[r²SCAN] Sc₃SbO₇(0 0 1) slab (space group C222₁), Sc₂O₃ termination above 2 O, from the bulk band edges: electron affinity = 1.20 eV
[HSE06] inverse perovskite Sr₃GeO(1 1 0) slab (space group Pnma), a half-occupied layer of Sr₄Ge₂ termination above Sr, from the bulk band edges: electron affinity = 1.62 eV
[HSE06] Cu(NH3)2Br (space group C2/c), (110) surface, ending in 2 H over Br, from the bulk band edges: electron affinity = 1.87 eV
[HSE06] Ni2Sc2O7 (space group Fd-3m), (100) surface, ending in half a plane of Ni2Sc2 over O, from the bulk band edges: electron affinity = 5.87 eV
[HSE06] cubic YOF (space group F-43m), (110) surface, ending in half a plane of YOF over YOF, from the bulk band edges: electron affinity = -0.50 eV
[HSE06] Ba₂LaNbO₆(1 1 1̄) slab (space group C2/m), O termination above 2 Ba, from the bulk band edges: electron affinity = 0.11 eV
[r²SCAN] CrSnO₄(0 1 0) slab (space group P2₁/c), O termination above O and CrSn, from the bulk band edges: electron affinity = 6.31 eV
[r²SCAN] Ca₄GaNbO₈(1 0 1̄) slab (space group P2₁/c), NbO₂ termination above Ca, from the bulk band edges: electron affinity = 2.50 eV
[r²SCAN] Ca₃Al₂As₄(1 1 0) slab (space group C2/c), Ca termination above As, from the bulk band edges: electron affinity = 2.06 eV
[HSE06] BaBi₂O₆(0001) slab (space group P3̄1m), a half-occupied layer of Ba termination above 3 O, from the bulk band edges: electron affinity = 3.23 eV
[r2SCAN+U] Sr₃MnSn₂O₉(011̄1) slab (space group P3̄m1), MnSn₂O₆ termination above Sr₃O₃, from the bulk band edges: electron affinity = 4.35 eV
[HSE06] Sr₂NdBiO₆(1 1 3̄) slab (space group P2₁/c), 3 O termination above O, from the bulk band edges (remark: 4f levels left out): electron affinity = 3.44 eV
[HSE06] LaBi2O4I (space group P4/mmm), (001) surface, ending in half a plane of I over Bi, from the bulk band edges: electron affinity = 5.25 eV
[r2SCAN+rVV10] ordered ZnTe₀.₈S₀.₂(0 1 0) slab (space group Imm2), Te termination above Zn and Zn, from the bulk band edges: electron affinity = 3.78 eV
[r²SCAN] monoclinic silver carbonate(1 0 0) slab, 2 O termination above 2 Ag, from the bulk band edges: electron affinity = 4.60 eV
[HSE06] SrPdO₃(0 1 0) slab (space group C222₁), a half-occupied layer of Sr₂O₂ termination above 2 O, from the bulk band edges: electron affinity = 3.28 eV